Task: estimate the HSE06 (partly with r2SCAN force constants) + T-matrix and Boltzmann transport result for interstitial Li in α-Ga2O3 (space group R-3c) (charge +1, no free-carrier scattering, 1e20 defects/cm³, averaged over directions) (remark: the same calculation in r2SCAN missed its lab check on dopants that give free carriers; the defect's scattering is probably a little low).
Answer: decrease in the lattice contribution to the thermal conductivity at 300 K 6.1 % and thermal resistivity increment ΔW (300 K) 4.4 m K/kW

Q: What does HSE06 (partly with r2SCAN force constants) + T-matrix and Boltzmann transport give for Be incorporated on the Ga sublattice in cubic GaAs (q = -1, n_def = 1 × 10²⁰ cm⁻³, no scattering by free carriers) (remark: the same calculation in r2SCAN missed its lab check on dopants that give free carriers; the defect's scattering is probably a little low)?
A: The decrease in the lattice contribution to the thermal conductivity at 300 K is 23 % and the thermal resistivity increment ΔW (300 K) is 6.4 m K/kW.

Task: estimate the r2SCAN + T-matrix and Boltzmann transport result for Er incorporated on the Si sublattice in 4H-SiC (4H phase, silicon k position, q = -1, 1×10²⁶ defects/m³, orientation-averaged, no scattering by free electrons or holes) (remark: this method missed its lab check on dopants that give free carriers; the defect's scattering is probably a little low).
Answer: decrease in the lattice contribution to the thermal conductivity at 300 K 69 % and thermal resistivity increment ΔW (300 K) 5.2 m K/kW

Task: estimate the r2SCAN + T-matrix and Boltzmann transport result for Ni incorporated on the Si sublattice in zinc-blende Ge₀.₅Si₀.₅ (ordered approximant, 1×10²⁶ neutral defects/m³) (remark: this method missed its lab check; rough, as its electronic state depends on the k-points; the real, disordered material conducts heat much less well).
Answer: decrease in the lattice contribution to the thermal conductivity at 300 K 83 % and thermal resistivity increment ΔW (300 K) 38 m K/kW

Q: What does PBEsol (partly with r2SCAN force constants) + T-matrix and Boltzmann transport give for Zr on Al's site in α-Al2O3 (space group R-3c) (charge +1, no free-carrier scattering, 1e20 defects/cm³, averaged over directions) (remark: the same calculation in r2SCAN missed its lab check on dopants that give free carriers; the defect's scattering is probably a little low)?
A: The decrease in the lattice contribution to the thermal conductivity at 300 K is 27 % and the thermal resistivity increment ΔW (300 K) is 9.9 m K/kW.

Task: estimate the r2SCAN + T-matrix and Boltzmann transport result for P on Zn's site in wurtzite ZnO (space group P63mc) (charge +3, no free-carrier scattering, 1e20 defects/cm³, averaged over directions) (remark: this method missed its lab check on dopants that give free carriers; the defect's scattering is probably a little low).
Answer: decrease in the lattice contribution to the thermal conductivity at 300 K 52 % and thermal resistivity increment ΔW (300 K) 23 m K/kW

Task: estimate the HSE06 (partly with r2SCAN force constants) + T-matrix and Boltzmann transport result for Pt incorporated on the Si sublattice in beta-Si₃N₄ (charge state -4, off-center Pt, free-carrier scattering neglected, defect concentration 1×10²⁰ cm⁻³, directionally averaged) (remark: the same calculation in r2SCAN missed its lab check on dopants that give free carriers; the defect's scattering is probably a little low; this method makes the pure crystal's conductivity far too high; a defect's relative effect may be much too large).
Answer: decrease in the lattice contribution to the thermal conductivity at 300 K 79 %

Task: estimate the HSE06 (partly with r2SCAN force constants) + T-matrix and Boltzmann transport result for Mg at an interstitial site in diamond cubic Si (q = +2, n_def = 1 × 10²⁰ cm⁻³, no scattering by free carriers) (remark: the same calculation in r2SCAN missed its lab check on dopants that give free carriers).
Answer: decrease in the lattice contribution to the thermal conductivity at 300 K 30 % and thermal resistivity increment ΔW (300 K) 2.4 m K/kW

Task: estimate the HSE06 (partly with r2SCAN force constants) + T-matrix and Boltzmann transport result for Ta incorporated on the B sublattice in zinc-blende BN (q = +2, n_def = 1 × 10²⁰ cm⁻³, no scattering by free carriers) (remark: the same calculation in r2SCAN missed its lab check on dopants that give free carriers; the defect's scattering is probably a little low; from a small supercell, whose images affect the defect strongly).
Answer: decrease in the lattice contribution to the thermal conductivity at 300 K 72 % and thermal resistivity increment ΔW (300 K) 2.8 m K/kW

Task: estimate the r2SCAN + T-matrix and Boltzmann transport result for Sn incorporated on the Al sublattice in zinc-blende AlSb (q = +1, n_def = 1 × 10²⁰ cm⁻³, no scattering by free carriers) (remark: this method missed its lab check on dopants that give free carriers; the defect's scattering is probably a little low).
Answer: decrease in the lattice contribution to the thermal conductivity at 300 K 51 % and thermal resistivity increment ΔW (300 K) 16 m K/kW

Task: estimate the r2SCAN + T-matrix and Boltzmann transport result for B incorporated on the P sublattice in zinc-blende GaP (q = -2, n_def = 1 × 10²⁰ cm⁻³, no scattering by free carriers) (remark: this method missed its lab check on dopants that give free carriers; the defect's scattering is probably a little low).
Answer: decrease in the lattice contribution to the thermal conductivity at 300 K 21 % and thermal resistivity increment ΔW (300 K) 2.5 m K/kW

Task: estimate the HSE06 (partly with r2SCAN force constants) + T-matrix and Boltzmann transport result for substitutional Y in C (space group Fd3̄m) (charge 0, 1 unpaired e⁻, defect conc. 1E20/cm³) (remark: the same calculation in r2SCAN missed its lab check; leaves out scattering by the defect's spin or reorientation; from a small supercell, whose images affect the defect strongly; rough, as an atom is too loosely held to be harmonic).
Answer: decrease in the lattice contribution to the thermal conductivity at 300 K 85 % and thermal resistivity increment ΔW (300 K) 2.1 m K/kW

Task: estimate the r2SCAN + T-matrix and Boltzmann transport result for N incorporated on the O sublattice in rutile GeO₂ (defect conc. 1E20/cm³, zero charge, 1 unpaired e⁻, directional avg.) (remark: this method missed its lab check; leaves out scattering by the defect's spin or reorientation).
Answer: decrease in the lattice contribution to the thermal conductivity at 300 K 2.6 % and thermal resistivity increment ΔW (300 K) 0.49 m K/kW

Q: What does PBEsol (partly with r2SCAN force constants) + T-matrix and Boltzmann transport give for B incorporated on the In sublattice in bixbyite In₂O₃ (space group Ia3̄) (B displaced from the C2 In site (B_i–V_In-like), q = 0, 1×10²⁰ defects/cm³) (remark: the same calculation in r2SCAN missed its lab check)?
A: The decrease in the lattice contribution to the thermal conductivity at 300 K is 32 % and the thermal resistivity increment ΔW (300 K) is 37 m K/kW.

Q: What does PBEsol (partly with r2SCAN force constants) + T-matrix and Boltzmann transport give for C on Al's site in zinc-blende AlP (space group F-43m) (charge +1, no free-carrier scattering, 1e20 defects/cm³) (remark: the same calculation in r2SCAN missed its lab check on dopants that give free carriers; the defect's scattering is probably a little low)?
A: The decrease in the lattice contribution to the thermal conductivity at 300 K is 34 % and the thermal resistivity increment ΔW (300 K) is 6.4 m K/kW.

Task: estimate the r2SCAN + T-matrix and Boltzmann transport result for Ni at an interstitial site in diamond-cubic Ge (charge q = 0, n_def = 1×10²⁰ cm⁻³) (remark: this method missed its lab check; rough, as an atom is too loosely held to be harmonic).
Answer: decrease in the lattice contribution to the thermal conductivity at 300 K 32 % and thermal resistivity increment ΔW (300 K) 7.7 m K/kW

Task: estimate the PBEsol (partly with r2SCAN force constants) + T-matrix and Boltzmann transport result for La incorporated on the B sublattice in c-BP (1×10²⁰ cm⁻³ neutral defects, La displaced from the lattice site after relaxation) (remark: the same calculation in r2SCAN missed its lab check; from a small supercell, whose images affect the defect strongly; the force constants are rough).
Answer: decrease in the lattice contribution to the thermal conductivity at 300 K 82 % and thermal resistivity increment ΔW (300 K) 9.5 m K/kW

Task: estimate the PBEsol (partly with r2SCAN force constants) + T-matrix and Boltzmann transport result for Sb on Sn's site in rutile SnO2 (space group P42/mnm) (charge +1, no free-carrier scattering, 1e20 defects/cm³, averaged over directions) (remark: the same calculation in r2SCAN missed its lab check on dopants that give free carriers; the defect's scattering is probably a little low).
Answer: decrease in the lattice contribution to the thermal conductivity at 300 K 4.1 % and thermal resistivity increment ΔW (300 K) 1.1 m K/kW

Task: estimate the PBEsol (partly with r2SCAN force constants) + T-matrix and Boltzmann transport result for Y incorporated on the Mg sublattice in B1 MgO (q = +1, n_def = 1 × 10²⁰ cm⁻³, no scattering by free carriers) (remark: the same calculation in r2SCAN missed its lab check on dopants that give free carriers; the defect's scattering is probably a little low).
Answer: decrease in the lattice contribution to the thermal conductivity at 300 K 27 % and thermal resistivity increment ΔW (300 K) 6.8 m K/kW

Task: estimate the r2SCAN + T-matrix and Boltzmann transport result for La incorporated on the Ga sublattice in wurtzite GaN (uncharged defects at 1E20/cm3, mean over crystal directions) (remark: this method missed its lab check).
Answer: decrease in the lattice contribution to the thermal conductivity at 300 K 62 % and thermal resistivity increment ΔW (300 K) 6.8 m K/kW

Task: estimate the r2SCAN + T-matrix and Boltzmann transport result for Sn on Zn's site in zinc-blende ZnSe (space group F-43m) (charge +2, no free-carrier scattering, 1e20 defects/cm³) (remark: this method missed its lab check on dopants that give free carriers; the defect's scattering is probably a little low; the change in the bonds probably reaches beyond the atoms calculated).
Answer: decrease in the lattice contribution to the thermal conductivity at 300 K 20 % and thermal resistivity increment ΔW (300 K) 14 m K/kW

Q: What does r2SCAN + T-matrix and Boltzmann transport give for C incorporated on the Ga sublattice in cubic GaSb (q = +1, n_def = 1 × 10²⁰ cm⁻³, no scattering by free carriers) (remark: this method missed its lab check on dopants that give free carriers; the defect's scattering is probably a little low)?
A: The decrease in the lattice contribution to the thermal conductivity at 300 K is 29 % and the thermal resistivity increment ΔW (300 K) is 11 m K/kW.

Task: estimate the PBEsol (partly with r2SCAN force constants) + T-matrix and Boltzmann transport result for Si incorporated on the As sublattice in B3 AlAs (q = -1, n_def = 1 × 10²⁰ cm⁻³, no scattering by free carriers) (remark: the same calculation in r2SCAN missed its lab check on dopants that give free carriers; the defect's scattering is probably a little low).
Answer: decrease in the lattice contribution to the thermal conductivity at 300 K 28 % and thermal resistivity increment ΔW (300 K) 5.4 m K/kW

Task: estimate the r2SCAN + T-matrix and Boltzmann transport result for interstitial F in cubic BAs (space group F-43m) (charge +1, no free-carrier scattering, 1e20 defects/cm³) (remark: this method missed its lab check on dopants that give free carriers; rough, as an atom is too loosely held to be harmonic; its structure depends on the supercell's size).
Answer: decrease in the lattice contribution to the thermal conductivity at 300 K 88 % and thermal resistivity increment ΔW (300 K) 5.2 m K/kW